Computed values

When orthorhombic V4Mo2MnFe (Pmm2) is calculated with vdW-DF (remark: doubtful: it includes the strain energy of another functional's geometry), the ΔE_mix vs. Pmma V2MoMn and Pmma V2MoFe is 10.11 meV/atom.